DFT results

We ran DFT (r2SCAN) on Ti4NbC4 (C2/m, No. 12) and found that its bulk resistivity at room temperature is 20.3 uOhm cm.